Calculated properties

* InGaZnO4 (R3m) doped with tin to 7.7×10²⁰ atoms/cm³ (6.25% of the zinc sites), crystal with Ga and Zn in separate layers, periodic array of neutral dopants, at the undoped r2SCAN lattice, no spin-orbit coupling: LAK on r2SCAN geometries (remark: the same calculation in HSE06 missed its lab check) theoretical host band gap change from the same number of free electrons alone (jellium countercharge, no dopant atoms) 0.020 eV, increase in the optical gap ΔEg,opt (undoped host, equal electron density in jellium) 1.433 eV, optical effective mass of the undoped host with the same number of electrons added in a jellium background 0.496 m_0, unscreened Drude plasma energy with the dopants replaced by jellium at the same free-electron density 2.06 eV
* ZnO (space group P63mc) doped with 1.2×10²¹ cm⁻³ V (2.78% of the Zn sublattice), periodic array of neutral dopants, at the undoped r2SCAN lattice, no spin-orbit coupling: r2SCAN (remark: the same calculation in HSE06 missed its lab check) theoretical host band gap change from the same number of free electrons alone (jellium countercharge, no dopant atoms) -0.025 eV, increase in the optical gap ΔEg,opt (undoped host, equal electron density in jellium) 1.335 eV, optical effective mass of the undoped host with the same number of electrons added in a jellium background 0.469 m_0, unscreened Drude plasma energy with the dopants replaced by jellium at the same free-electron density 1.86 eV
* Cl-doped 2H-MoSe2 (P63/mmc) with 2.08% of Se sites substituted (6.7×10²⁰ cm⁻³), bulk layered crystal, periodic array of neutral dopants, at the undoped r2SCAN+rVV10 lattice, site symmetry 3m, no spin-orbit coupling: r2SCAN on r2SCAN+rVV10 geometries (remark: the same calculation in HSE06 missed its lab check; another form is close in energy, and other methods may prefer it) theoretical host band gap change from the same number of free electrons alone (jellium countercharge, no dopant atoms) -0.002 eV
* Zn-substituted Si3Ge (P-4m2, 2.08% of Si atoms replaced, dopant density 7.5×10²⁰ cm⁻³), ordered alloy, periodic array of neutral dopants, site beside 2 Si and 2 Ge, at the undoped r2SCAN lattice, site symmetry mm2, no spin-orbit coupling: TASK on r2SCAN geometries (remark: the same calculation in HSE06 missed its lab check; another form is close in energy, and other methods may prefer it) theoretical hole-induced band gap change in the pristine host (jellium model, equal carrier density) 0.034 eV, optical effective mass m*_opt of the dopant-free host with as many holes and a uniform neutralizing background 0.346 m_0, unscreened plasma energy of the pristine host with as many holes and a uniform compensating background charge 2.45 eV
* Sb-doped 2H-MoTe2 (P63/mmc) with 1% of Te sites substituted (2.6×10²⁰ cm⁻³), bulk layered crystal, periodic array of neutral dopants, at the undoped r2SCAN+rVV10 lattice, no spin-orbit coupling: r2SCAN on r2SCAN+rVV10 geometries (remark: the same calculation in HSE06 missed its lab check) theoretical hole-induced band gap change in the pristine host (jellium model, equal carrier density) 0.003 eV
* cubic BN (F-43m) containing 5.3×10²¹ cm⁻³ substitutional Si on B sites (6.25% site fraction), periodic array of neutral dopants, at the undoped r2SCAN lattice, no spin-orbit coupling: TASK on r2SCAN geometries (remark: the same calculation in HSE06 missed its lab check) theoretical host band gap change from the same number of free electrons alone (jellium countercharge, no dopant atoms) -0.117 eV, optical effective mass of the undoped host with the same number of electrons added in a jellium background 0.450 m_0, unscreened Drude plasma energy with the dopants replaced by jellium at the same free-electron density 4.03 eV
* ZnO (P63mc) with Lu on 1.39% of the Zn sites (5.9×10²⁰ cm⁻³), periodic array of neutral dopants, at the undoped r2SCAN lattice, no spin-orbit coupling: LAK on r2SCAN geometries (remark: the same calculation in HSE06 missed its lab check) theoretical host band gap change from the same number of free electrons alone (jellium countercharge, no dopant atoms) -0.004 eV, increase in the optical gap ΔEg,opt (undoped host, equal electron density in jellium) 0.920 eV, optical effective mass of the undoped host with the same number of electrons added in a jellium background 0.398 m_0, unscreened Drude plasma energy with the dopants replaced by jellium at the same free-electron density 1.43 eV
* MgZnO2 (Pmc21) with In on 6.25% of the Mg sites (1.3×10²¹ cm⁻³), ordered alloy, periodic array of neutral dopants, at the undoped r2SCAN lattice, no spin-orbit coupling: LAK on r2SCAN geometries (remark: the same calculation in HSE06 missed its lab check) theoretical host band gap change from the same number of free electrons alone (jellium countercharge, no dopant atoms) -0.011 eV, increase in the optical gap ΔEg,opt (undoped host, equal electron density in jellium) 1.085 eV, optical effective mass of the undoped host with the same number of electrons added in a jellium background 0.504 m_0, unscreened Drude plasma energy with the dopants replaced by jellium at the same free-electron density 1.90 eV